DFT-HSE06 run on w-AlN, nearest-neighbor N_i–Si_Al pair, charge +1, spin 1/2, about Cs symmetry, nucleus: Al with 5 N at 1.85 to 2.20 Å, 2.2 Å from the atom with the most spin, mean of 2 alike (remark: the isotropic part lacks core polarization) finished: principal ²⁷Al hyperfine value (smallest in size) = 7.81 MHz, principal ²⁷Al hyperfine value (middle in size) = 8.07 MHz, principal ²⁷Al hyperfine value (largest in size) = 16.5 MHz
PBEsol at r²SCAN's lattice run on 3C-SiC, nearest-neighbor C_Si–Al_Si pair, 3C polytype, charge -1, Cs symmetry, local vibrational mode: the highest of 4, mostly of atoms other than the defect's C, in a phonon gap (remark: its lab check passed, but had no case like this) finished: harmonic wavenumber = 701 cm-1
DFT-HSE06 run on polar orthorhombic HfO2 (Pca21, #29), nearest-neighbor V_O–Sr_Hf pair, charge +1, spin 1/2, on the O site with 3 Hf at a mean 2.10 Å, about C1 symmetry, nucleus: Hf with 8 O at 2.05 to 2.81 Å, 2.81 Å from the atom with the most spin (remark: this charge is never the stable one; the electron may be partly the host's own) finished: net spin on the atom (in its Voronoi cell) = -0.008 electrons, net p spin on the atom (in its PAW sphere) = -0.001 electrons, net d spin on the atom (in its PAW sphere) = -0.007 electrons
PBEsol on HSE06 geometries run on alpha-quartz SiO2 (P3221, #154), nearest-neighbor O_i–S_O pair, charge -1, spin 1/2, about C1 symmetry, nucleus: O with 2 Si at 1.59 to 1.77 Å, part of the defect, 2.4 Å from the atom with the most spin (remark: this charge is never the stable one; the sign means little, as η is near 1) finished: quadrupole coupling eQVzz/h of ¹⁷O = 4.16 MHz
RPBE//rev-vdW-DF2 run on NiCl2 adsorbed on Ni/Si-terminated NiSi(111) precovered with 6.9 Cl per nm², 1.16 nm² cell (remark: the same calculation in rev-vdW-DF2 missed its lab check on clean surfaces; the layer rearranges into a higher form than its reference, and a lower one may exist) finished: adsorption energy (negative if bound) = -0.79 eV
DFT-HSE06 run on regular Al atom (as a self-trapping site) near the interface of amorphous Al2O3 on amorphous InGa3Zn2O8, 1.9 Å into the amorphous Al2O3 from interface 2, at a site bonded to 4 O, Fermi level at the VBM of amorphous InGa3Zn2O8 (remark: one site in one model; not checked against measurements) finished: formation energy from the neutral site as built (charge 0) = 0.00 eV
r²SCAN with semicore states run on amorphous Ga2O3, O atom (bonded to 3 Ga at 1.86 to 1.97 Å), melt-quench model no. 7, without defects (remark: such values missed their lab check; a learned potential made the glass) finished: quadrupole coupling C_Q of ¹⁷O = 6.45 MHz
rev-vdW-DF2//r²SCAN+rVV10 run on GaEt3 adsorbed on amorphous Al2O3 with 7.2 F per nm², associative (non-dissociative) adsorption at 0.90 nm⁻² (remark: not checked against measurements; one small patch, and a learned potential made the glass; the surface is metastable, as it has a lower form; a bond of the surface opens) finished: adsorption energy (negative if bound) = -0.97 eV